crystal, symmetry, system, functional, remark, result
tetragonal InIr₂Nb₂, P4/mbm, -, MACE-MPA-0 (machine-learned potential), -, lowest optical phonon at the zone centre (negative if imaginary) 48.80 cm⁻¹
tetragonal GaCdNi₄Ti₂, P4/mmm, -, PET-OMat-S (machine-learned potential), -, lowest optical phonon at the zone centre (negative if imaginary) 57.40 cm⁻¹
tetragonal Hf₂CaSrO₆, I4̄2m, -, MACE-MPA-0 (machine-learned potential), -, lowest optical phonon at the zone centre (negative if imaginary) -127.3 cm⁻¹
tetragonal Al₂Cu₅Ti₃, P4/mmm, -, EAM (force field), -, lowest optical phonon at the zone centre (negative if imaginary) 56.16 cm⁻¹
SrAu2GaAl, I-4m2, -, DFT (PBEsol), -, lowest optical phonon at the zone centre (negative if imaginary) 61.42 cm⁻¹
orthorhombic In₂NiPd₃Au₂, Amm2, -, DFT (PBEsol), -, lowest optical phonon at the zone centre (negative if imaginary) 59.56 cm⁻¹
trigonal MoInNaF₆, P312, -, PET-OMat-S (machine-learned potential), -, lowest optical phonon at the zone centre (negative if imaginary) 26.04 cm⁻¹
cubic Cd₃Cr, Pm3̄m, -, MACE-MPA-0 (machine-learned potential), not the ground state, lowest optical phonon at the zone centre (negative if imaginary) 82.59 cm⁻¹
rhombohedral PtFeSr₂O₆, R3̄, -, SevenNet-0 (machine-learned potential), -, lowest optical phonon at the zone centre (negative if imaginary) 50.79 cm⁻¹
trigonal Ga₂NSb, P3m1, at 10 GPa, r2SCAN meta-GGA, -, lowest optical phonon at the zone centre (negative if imaginary) 40.17 cm⁻¹
TiRhCo2, P4/mmm, -, DFT (PBEsol), -, lowest optical phonon at the zone centre (negative if imaginary) 180.5 cm⁻¹
hexagonal InCu₂AgNi₂, P6̄m2, -, SevenNet-l3i5 (machine-learned potential), -, lowest optical phonon at the zone centre (negative if imaginary) -66.11 cm⁻¹
Cs2FeSe2O6, R-3m, -, MACE-MPA-0 (machine-learned potential), -, lowest optical phonon at the zone centre (negative if imaginary) 61.68 cm⁻¹
orthorhombic LuLaSe₃, Pnma, -, MACE-MPA-0+D3(BJ) (machine-learned potential), -, lowest optical phonon at the zone centre (negative if imaginary) 28.75 cm⁻¹
hexagonal CrNbP, P6̄2m, -, MACE-MPA-0 (machine-learned potential), -, lowest optical phonon at the zone centre (negative if imaginary) 142.5 cm⁻¹
hexagonal Ir₅Cr, P6̄2m, -, PET-OMat-S (machine-learned potential), -, lowest optical phonon at the zone centre (negative if imaginary) 124.2 cm⁻¹
tetragonal MnScSi, P4/nmm, -, DFT (PBEsol), -, lowest optical phonon at the zone centre (negative if imaginary) 162.5 cm⁻¹
orthorhombic ScGaIn₄As₆, Pmm2, -, PET-OMAD-S (machine-learned potential), -, lowest optical phonon at the zone centre (negative if imaginary) 32.36 cm⁻¹
trigonal K₂RbCs₃P₂, P3m1, -, PET-MAD-S 1.6 (machine-learned potential), -, lowest optical phonon at the zone centre (negative if imaginary) 37.23 cm⁻¹
Ru2Rh4Ni5, P-1, -, DFT (PBEsol), -, lowest optical phonon at the zone centre (negative if imaginary) 127.4 cm⁻¹
triclinic C₂₄H₁₂B₂N₄S₄, P1̄, at 1.5 GPa, rVV10, -, lowest optical phonon at the zone centre (negative if imaginary) 41.24 cm⁻¹
cubic InCd₃, Pm3̄m, +0.8% biaxial strain in the (001) plane, r2SCAN meta-GGA, -, lowest optical phonon at the zone centre (negative if imaginary) 52.66 cm⁻¹
Cs2UO4, I4/mmm, +1.5% biaxial strain in the (001) plane, DFT (PBEsol), -, lowest optical phonon at the zone centre (negative if imaginary) 63.18 cm⁻¹; mean electronic relative permittivity 4.111; long-wavelength refractive index (mean over directions) 2.028; birefringence (extraordinary less ordinary index) -0.242
hexagonal InRuMg₂, P6₃/mmc, -, PET-OMAD-S (machine-learned potential), -, lowest optical phonon at the zone centre (negative if imaginary) 59.78 cm⁻¹
Sc6C, P-31m, -, DFT (PBEsol), -, lowest optical phonon at the zone centre (negative if imaginary) 133.0 cm⁻¹
Zr2NbSnS8, P2/m, -, HSE06+D3(BJ), -, lowest optical phonon at the zone centre (negative if imaginary) 50.23 cm⁻¹
tetragonal Ca₂KCsSb₂, P4mm, -, PET-OMat-S (machine-learned potential), -, lowest optical phonon at the zone centre (negative if imaginary) 44.24 cm⁻¹
tetragonal Al₆PtCo₃Ru₂, P4/mmm, -, PET-OMat-S (machine-learned potential), -, lowest optical phonon at the zone centre (negative if imaginary) 62.15 cm⁻¹
hexagonal NiAgCo₄, P6̄m2, -, DFT (PBEsol), -, lowest optical phonon at the zone centre (negative if imaginary) 59.13 cm⁻¹
rhombohedral InAgSTe, R3m, -, DFT (PBEsol), -, lowest optical phonon at the zone centre (negative if imaginary) 23.68 cm⁻¹
trigonal Hg₂ZnSTe₂, P3m1, -, DFT (PBEsol), -, lowest optical phonon at the zone centre (negative if imaginary) 17.11 cm⁻¹
MoPd9Au2, I4/mmm, -, MACE-MPA-0 (machine-learned potential), -, lowest optical phonon at the zone centre (negative if imaginary) 57.76 cm⁻¹